DFT results

Calculations on MgRh3In2 in P4/mmm with r2SCAN meta-GGA yield a V/N of 15.9 Å3/atom.

Calculations on TeSe in Pmmn with r2SCAN+rVV10 yield a V/N of 33.8 Å3/atom.

With r2SCAN+rVV10, we obtain for Na$_{3}$Se$_{6}$Sm$_{2}$Tm in No. 12 a V/N of 25.5 Å3/atom.

Calculations on Ag$_{3}$Cr$_{3}$TiS$_{8}$ in Cm with r2SCAN meta-GGA yield a V/N of 19.1 Å3/atom.

Calculations on Ir3PdGa4 in P4/mmm with r2SCAN meta-GGA yield a V/N of 14.0 Å3/atom.

Calculations on MgRh$_{2}$Bi in P4/mmm with r2SCAN meta-GGA yield a V/N of 16.8 Å3/atom.

Calculations on YScS$_{3}$ in Pnma with r2SCAN meta-GGA yield a V/N of 20.6 Å3/atom.

With r2SCAN meta-GGA, we obtain for MgCr$_{6}$P$_{4}$ in P$\bar{6}$m2 a V/N of 13.9 Å3/atom.

Calculations on MgPd$_{14}$Sn in P4/mmm with r2SCAN meta-GGA yield a V/N of 15.2 Å3/atom.

Calculations on La$_{5}$Bi$_{3}$ in P6$_{3}$/mcm with r2SCAN+rVV10 yield a V/N of 34.0 Å3/atom.

With r2SCAN+U, we obtain for CsCoCrF$_{6}$ in C2/m a V/N of 15.5 Å3/atom.

With r2SCAN meta-GGA, we obtain for Fe$_{3}$Ni in P2/m a V/N of 11.5 Å3/atom.

With r2SCAN meta-GGA, we obtain for Os2As3P in Pm a V/N of 16.5 Å3/atom.

With r2SCAN meta-GGA, we obtain for CaMg2In3 in P63/mmc a V/N of 25.2 Å3/atom.

Calculations on La$_{5}$RhTe$_{4}$ in I4/mmm with r2SCAN+rVV10 yield a V/N of 32.5 Å3/atom.

With r2SCAN meta-GGA, we obtain for K$_{5}$NaO$_{3}$ in C2/m a V/N of 23.5 Å3/atom.

With r2SCAN meta-GGA, we obtain for SrAg3Sn in Cm a V/N of 24.7 Å3/atom.

Calculations on La$_{3}$Cu$_{2}$In$_{3}$ in C2/m with r2SCAN meta-GGA yield a V/N of 25.9 Å3/atom.

With r2SCAN meta-GGA, we obtain for RbMn5S8 in P1 a V/N of 20.0 Å3/atom.

With r2SCAN meta-GGA, we obtain for Li8CeS6 in R-3 a V/N of 17.4 Å3/atom.

With r2SCAN+rVV10, we obtain for C24H20N6O2 in P-1 a V/N of 9.0 Å3/atom.

With r2SCAN+rVV10, we obtain for K$_{4}$PdPtAs$_{2}$ in C2/m a V/N of 26.9 Å3/atom.

Calculations on LaCu$_{3}$Zn$_{2}$ in Cmmm with r2SCAN meta-GGA yield a V/N of 16.4 Å3/atom.

With r2SCAN meta-GGA, we obtain for Hf6Ru5Rh in Immm a V/N of 16.9 Å3/atom.